First-principles data

According to r²SCAN, Sn on the Co site at the Σ11 (113)[1-10] symmetric tilt grain boundary in fluorite CoSi2 (substitutional at the most compressed Co site, one solute per 0.94 nm²) (remark: not checked against measurements) has a segregation energy relative to a substitutional site in bulk CoSi2 (negative = favorable segregation) of 1.55 eV.